First-principles data

monoclinic HfO2 (space group P21/c), Ba on Hf's site next to Zr on Hf's site, charge -1, spin 1/2, about C1 symmetry, nucleus: Ba with 8 O at 2.38 to 3.28 Å, part of the defect, 4.43 Å from the atom with the most spin; PBEsol on HSE06 geometries (remark: this charge is never the stable one; the isotropic part lacks core polarization); isotropic ¹³⁷Ba hyperfine coupling a 80.4 MHz; anisotropic ¹³⁷Ba hyperfine parameter b (A∥ = a + 2b) 34.0 MHz